Computed values

Calculations on the reaction Sn* + 4 F* + 3 Zn(C2H5)2(g) → Sn vacancy + SnF(C2H5)3(g) + 3 ZnF(C2H5)(g) at a top Sn atom (originally bonded to 6 F) on (001) SnF$_4$ (lateral cell area of 1.65 nm²) with r²SCAN+rVV10 (remark: this method missed its lab check on which materials etch) yield an overall reaction energy, normalized per atom removed of 2.84 eV.
With ωB97M-V//r²SCAN+rVV10, we obtain for the reaction Ga* + 3 F* + HCOOH(g) → Ga vacancy + GaF2(HCOO)(g) + HF(g) at a top Ga atom (originally bonded to 5 F) on amorphous GaF$_3$ (lateral cell area of 1.39 nm²) (remark: r2SCAN+rVV10 missed its lab check on which materials etch; one site of one small amorphous model) an overall reaction energy, normalized per atom removed of 2.54 eV.
With HSE06-D3(BJ)//r²SCAN+rVV10, we obtain for the etch reaction LaCl3(s) + iPrOH(g) → LaCl2(OiPr)(g) + HCl(g) of bulk LaCl$_3$ crystal (P63/m) (remark: only r2SCAN+rVV10 has a lab check's verdict) an overall reaction energy, normalized per atom removed of 4.07 eV.
Calculations on the reaction Al* + 3 F* + Hdmae(g) → Al vacancy + AlF2(dmae)(g) + HF(g) (dmae = 2-dimethylaminoethoxide) at a top Al atom (originally bonded to 6 F) on α-AlF3(01-12) at its sixfold site (1.92 nm² cell) with HSE06-D3(BJ)//r²SCAN+rVV10 (remark: r2SCAN+rVV10 missed its lab check on which materials etch) yield an overall reaction energy, normalized per atom removed of 4.42 eV.
With rev-vdW-DF2//r²SCAN+rVV10, we obtain for the reaction Zr* + 4 F* + CH3OH(g) → Zr vacancy + ZrF3(OCH3)(g) + HF(g) at a top Zr atom (originally bonded to 6 F; already out on the surface, 6.4 Å from its lattice site) on fluorinated monoclinic ZrO$_2$($\bar{1}$11) surface at a F coverage of 18.0 nm⁻² (after surface restructuring, in a cell of 1.33 nm²) (remark: r2SCAN+rVV10 missed its lab check on which materials etch; the surface has many rebuilt forms, and lower ones may exist; the surface is metastable, as it has a lower form) an overall reaction energy, normalized per atom removed of 2.35 eV.
With rev-vdW-DF2//r²SCAN+rVV10, we obtain for the reaction Al* + 3 F* + 2 NH3(g) → Al vacancy + AlF(NH2)2(g) + 2 HF(g) at a top Al atom (originally bonded to 3 F and 3 O) on fluorinated α-Al2O3(0001), with 10.2 F per nm² (in a rebuilt form of the surface, 1.37 nm² cell) (remark: r2SCAN+rVV10 missed its lab check on which materials etch; the surface has many rebuilt forms, and lower ones may exist) an overall reaction energy, normalized per atom removed of 5.90 eV.